Q: What does r²SCAN give for Ag2Au2Sn (space group Cm)?
A: The D$_{calc}$ is 13.03 g/cm^3, the mean distance to the closest neighbouring atom is 2.871 Å, the cell length a is 9.249 Å, the lattice parameter b is 4.296 Å, the lattice constant c is 6.498 Å and the β angle of the conventional unit cell is 134.0 deg.

Q: What does r²SCAN give for YRu$_2$P$_2$ (space group I4/mmm)?
A: The D$_{calc}$ is 7.537 g/cm^3, the mean distance to the closest neighbouring atom is 2.490 Å, the cell length a is 4.032 Å, the lattice constant c is 9.568 Å and the avg. NN distance at the Y site (16 neighbors) is 3.112 Å.

Task: estimate the r²SCAN result for MoZr3Nb2N6 (space group P-6m2).
Answer: D$_{calc}$ 7.919 g/cm^3, mean distance to the closest neighbouring atom 2.217 Å, cell length a 3.041 Å, lattice constant c 16.74 Å and avg. NN distance at the Mo site (6 neighbors) 2.177 Å

Task: estimate the r²SCAN result for Fe$_8$SbAs$_3$ (space group I4mm).
Answer: D$_{calc}$ 7.484 g/cm^3, mean distance to the closest neighbouring atom 2.483 Å, cell length a 5.496 Å, lattice constant c 11.65 Å, average nearest-neighbor distance around As (CN = 9) 2.640 Å and average nearest-neighbor distance around Sb (CN = 9) 2.687 Å

Task: estimate the r²SCAN result for TaW$_2$S$_4$ (space group C2/m).
Answer: D$_{calc}$ 9.725 g/cm^3, mean distance to the closest neighbouring atom 2.432 Å, cell length a 13.38 Å, lattice parameter b 3.134 Å, lattice constant c 5.997 Å and β angle of the conventional unit cell 113.2 deg

Task: estimate the GGA-PBEsol result for TaSe$_4$ (space group P4/mcc).
Answer: D$_{calc}$ 7.486 g/cm^3, mean distance to the closest neighbouring atom 2.570 Å, cell length a 5.894 Å, lattice constant c 6.345 Å and avg. NN distance at the Se site (5 neighbors) 2.781 Å

Task: estimate the r²SCAN result for SrFeIrP$_2$ (space group I$\bar{4}$m2).
Answer: D$_{calc}$ 7.467 g/cm^3, mean distance to the closest neighbouring atom 2.471 Å, cell length a 3.876 Å, lattice constant c 11.77 Å and avg. NN distance at the Ir site (4 neighbors) 2.276 Å

Task: estimate the GGA-PBEsol result for CsBrCl2 (space group R-3m).
Answer: D$_{calc}$ 3.674 g/cm^3, mean distance to the closest neighbouring atom 2.664 Å, cell length a 6.148 Å, lattice constant c 11.75 Å and avg. NN distance at the Cs site (8 neighbors) 3.553 Å